Within r2SCAN+rVV10, Zn substituting for V in zircon-type LuVO4 [I41/amd] (1 in 6) is found to have a net spin magnetic moment per cell of 3 μB and a max. atomic spin moment ms of 0.565 μB.
Potassium incorporated on the strontium sublattice (KSr) in SrBi2O4 [#12] (1 in 4) was studied in r2SCAN+D3(BJ), where its net spin magnetic moment per cell equals 1 μB and its max. atomic spin moment ms equals 0.304 μB.
Within DFT (r2SCAN), a neutral Ga vacancy (site 3 of 3) in Ga2AlN3 [P-4m2] (48-atom cell) is found to have a net spin magnetic moment per cell of 3 μB and a max. atomic spin moment ms of 0.558 μB.
Within optB88-vdW, a neutral strontium monovacancy (VSr) in NaSr4B3N6 [#229] (28-atom cell) (remark: doubtful: the moment doesn't fit the electron count, so bands are partly filled on this k-mesh) is found to have a net spin magnetic moment per cell of 1.773 μB and a max. atomic spin moment ms of 0.119 μB.
A neutral nickel monovacancy (VNi) in double perovskite Sc2MnNiO6 (40-atom cell) was studied in DFT (r2SCAN) (remark: not the ground state), where its net spin magnetic moment per cell equals 16 μB and its max. atomic spin moment ms equals 2.728 μB.
Bismuth incorporated on the tellurium sublattice (BiTe) in Cd3S2Te [#43] (1 in 4) was studied in vdW-DF-cx (remark: doubtful), where its net spin magnetic moment per cell equals 0.333 μB and its max. atomic spin moment ms equals 0.160 μB.
A neutral molybdenum monovacancy (VMo) in RbLaMo2O8 [#126] (24-atom cell) was studied in AM05, where its net spin magnetic moment per cell equals 2 μB and its max. atomic spin moment ms equals 0.300 μB.
Within DFT (r2SCAN), chlorine incorporated on the oxygen sublattice (ClO) in double perovskite Sr2CoNbO6 [#225] (1 in 24) is found to have a net spin magnetic moment per cell of 15 μB and a max. atomic spin moment ms of 2.961 μB.
Within vdW-DF-C09, selenium incorporated on the iodine sublattice (SeI) (4-fold site) in Rb3Li2I5 [#71] (1 in 25) is found to have a net spin magnetic moment per cell of 1 μB and a max. atomic spin moment ms of 0.550 μB.
Neutral antisite indium on the phosphorus sublattice (InP) (next to 4 In) in In6AlP2As5 [#8] (42-atom cell) was studied in PBEsol+D3(BJ) (remark: doubtful: the moment doesn't fit the electron count, so bands are partly filled on this k-mesh), where its net spin magnetic moment per cell equals 0.854 μB and its max. atomic spin moment ms equals 0.067 μB.
Within rMS-RPBEl, Ge substituting for Al (next to 3 P and 1 Sb) in Al5PAsSb3 [R3m] (1 in 20) (remark: doubtful: the moment doesn't fit the electron count, so bands are partly filled on this k-mesh) is found to have a net spin magnetic moment per cell of 0.556 μB and a max. atomic spin moment ms of 0.086 μB.
Si substituting for As (site 3 of 3) in ScAs3S6 [P21/m] (1 in 12) was studied in rVV10, where its net spin magnetic moment per cell equals 1 μB and its max. atomic spin moment ms equals 0.179 μB.
A neutral copper interstitial defect (Cu_i) in BaRuSbO6 [#149] (27-atom cell) was studied in DFT (r2SCAN), where its net spin magnetic moment per cell equals 8 μB and its max. atomic spin moment ms equals 1.675 μB.
Within WC, fluorine incorporated on the oxygen sublattice (FO) (site 1 of 2) in CdBi2PbO6 [#146] (1 in 24) is found to have a net spin magnetic moment per cell of 1 μB and a max. atomic spin moment ms of 0.208 μB.
Within TPSS, Bi substituting for Sr in rock-salt SrO [Fm-3m] (1 in 16) (remark: doubtful: the moment doesn't fit the electron count, so bands are partly filled on this k-mesh) is found to have a net spin magnetic moment per cell of 0.778 μB and a max. atomic spin moment ms of 0.026 μB.
Vanadium incorporated on the zinc sublattice in ilmenite-type ZnTiO3 (7.14% V) was studied in DFT (r2SCAN), where its net spin magnetic moment per cell equals 3 μB and its max. atomic spin moment ms equals 2.109 μB.
Within DFT (PBEsol), W substituting for Zn in kesterite Cu2ZnGeS4 [I-4] (1 in 4) (remark: doubtful) is found to have a net spin magnetic moment per cell of 0.291 μB and a max. atomic spin moment ms of 0.165 μB.
Within DFT (PBEsol), selenium incorporated on the oxygen sublattice (SeO) in CaCu3Sn4O12 [#204] (1 in 24) is found to have a net spin magnetic moment per cell of 5.986 μB and a max. atomic spin moment ms of 0.606 μB.
Within r2SCAN+D3(BJ)-ATM, a neutral astatine monovacancy (VAt) in La2Cl5At [#6] (32-atom cell) is found to have a net spin magnetic moment per cell of 1 μB and a max. atomic spin moment ms of 0.188 μB.
Within DFT (r2SCAN), Cr substituting for Cd in rock-salt CdS [Fm-3m] (1 in 27) (remark: doubtful: the moment doesn't fit the electron count, so bands are partly filled on this k-mesh) is found to have a net spin magnetic moment per cell of 3.25 μB and a max. atomic spin moment ms of 3.212 μB.
Within DFT-LDA, Li substituting for Si (site 1 of 2) in FeSi2 [Cmce] (1 in 16) (remark: doubtful: the moment doesn't fit the electron count, so bands are partly filled on this k-mesh) is found to have a net spin magnetic moment per cell of 1.2 μB and a max. atomic spin moment ms of 0.614 μB.
Rubidium incorporated on the strontium sublattice (Rb_Sr) in SrV2O5 [#11] (1 in 4) was studied in DFT (PBEsol) (remark: doubtful), where its net spin magnetic moment per cell equals 0.005 μB and its max. atomic spin moment ms equals 0.670 μB.
Within MS1, Hg substituting for Al in LiAlSi2O6 [C222] (1 in 4) is found to have a net spin magnetic moment per cell of 1 μB and a max. atomic spin moment ms of 0.213 μB.
Within r2SCAN+rVV10, phosphorus incorporated on the oxygen sublattice (PO) (site 2 of 4) in BiIO4 [#29] (1 in 16) is found to have a net spin magnetic moment per cell of 1 μB and a max. atomic spin moment ms of 0.460 μB.